Computed values

K2Pt (3 1 1) surface (space group Fm-3m), 11.3 Å film by SCAN (remark: doubtful: it includes the strain energy of another functional's geometry) → surface energy 0.43 J/m^2
Ti8Zn (0 0 1) surface (space group I4/mmm), 5.9 Å film by BEEF-vdW (remark: doubtful: it includes the strain energy of another functional's geometry) → surface energy 1.78 J/m^2
ordered Hf0.5Ti0.5As0.5P0.5 (11-20) surface (space group P-3m1), 7.2 Å film by rev-vdW-DF2 (remark: doubtful: it includes the strain energy of another functional's geometry) → surface energy 1.93 J/m^2
Ti2In2N (10-11) surface (space group R-3m), 10.8 Å film by HISS (remark: doubtful: it includes the strain energy of another functional's geometry) → surface energy 1.69 J/m^2
Sr2LuBiO6 (space group P21/c), (010) surface, 5.9 Å film by optB88-vdW (remark: doubtful: it includes the strain energy of another functional's geometry) → surface energy 1.38 J/m^2
Ca2NiCuSn4 (0 1 0) surface (space group Amm2), 6.5 Å film by r2SCAN (remark: doubtful: the cell's symmetry or starting geometry may have kept it from a lower structure) → surface energy 0.80 J/m^2
PtSnSe (space group Pca21), (100) surface, 6.3 Å film by PET-OMat-S (machine-learned potential) → surface energy 0.68 J/m^2
Mg2NiO3 (11-20) surface (space group P-3m1), 4.5 Å film by r2SCAN → surface energy 2.47 J/m^2
TaCrGaC (space group P-3m1), (11-20) surface, 7.5 Å film by PBEsol → surface energy 2.71 J/m^2
ordered In0.75Ga0.25Te (11-20) surface (space group R-3m), 4.3 Å film by r2SCAN → surface energy 0.15 J/m^2
RhCo2Ni (11-20) surface (space group P3m1), 7.7 Å film by SevenNet-0 (machine-learned potential) → surface energy 2.09 J/m^2
CuHfNS (11-20) surface (space group R-3m), 3.6 Å film by r2SCAN → surface energy 1.15 J/m^2
ordered SnSi1.5Ge0.5C2 (0 1 0) surface (space group Imm2), 6.9 Å film by r2SCAN → surface energy 1.32 J/m^2
CoNiGe (1 1 0) surface (space group Pmc21), 10.0 Å film by HISS (remark: doubtful: it includes the strain energy of another functional's geometry) → surface energy -0.83 J/m^2
ordered Cd0.8Zn0.2S0.8Te0.2 (11-20) surface (space group R3m), 4.1 Å film by r2SCAN → surface energy 0.27 J/m^2
CoCuAl5 (11-20) surface (space group R3m), 5.6 Å film by MACE-MPA-0 (machine-learned potential) → surface energy 1.18 J/m^2
Sr2Mn2SnO8 (1 1 0) surface (space group C2/m), 10.4 Å film by r2SCAN → surface energy 0.89 J/m^2
Zr4CoPd (1 0 1) surface (space group P4/mcc), 4.1 Å film by PBEsol → surface energy 1.88 J/m^2
V2W (10-10) surface (space group P-3m1), 11.0 Å film by r2SCAN → surface energy 3.12 J/m^2
ordered Ba0.5Ca0.5As (11-20) surface (space group P-6m2), 14.2 Å film by HSE06 (remark: doubtful: it includes the strain energy of another functional's geometry) → surface energy 0.77 J/m^2
V2ZnN (10-10) surface (space group P63/mmc), 12.4 Å film by r2SCAN → surface energy 2.61 J/m^2
ordered Hg0.4Zn0.6S (1 0 0) surface (space group Imm2), 3.9 Å film by PET-OMat-S+D3(BJ) (machine-learned potential) → surface energy 0.43 J/m^2
Zr2NbBi (1 1 0) surface (space group P4/mmm), 12.9 Å film by r2SCAN+SOC (remark: doubtful: it includes the strain energy of another functional's geometry) → surface energy 1.27 J/m^2
La2SbSe (space group R-3m), (11-20) surface, 6.6 Å film by r2SCAN+SOC (remark: doubtful: it includes the strain energy of another functional's geometry) → surface energy 0.97 J/m^2
Ti2Co2NiSi4 (11-20) surface (space group P-3m1), 3.8 Å film by MACE-MPA-0 (machine-learned potential) → surface energy 1.57 J/m^2
TiPtAu (1 0 1) surface (space group P4/nmm), 9.3 Å film by r2SCAN+rVV10 → surface energy 2.55 J/m^2
ordered Rb0.8K0.2F (1 0 0) surface (space group I4/mmm), 3.9 Å film by r2SCAN → surface energy 0.34 J/m^2
Sc4InBiN2 (11-20) surface (space group P-6m2), 4.9 Å film by HSE06 (remark: doubtful: it includes the strain energy of another functional's geometry) → surface energy 1.30 J/m^2
chromium nitride (11-20) surface (space group P63/mmc), 4.0 Å film by PBEsol → surface energy 2.92 J/m^2
Li4BaAs2 (space group R-3m), (11-20) surface, 11.1 Å film by LAK (remark: doubtful: it includes the strain energy of another functional's geometry) → surface energy 0.73 J/m^2
Au2GaSn2 (space group Cmc21), (010) surface, 19.4 Å film by PBEsol → surface energy 0.57 J/m^2
Y5CuGa4 (1 1 0) surface (space group P4/mmm), 4.9 Å film by PBEsol → surface energy 1.13 J/m^2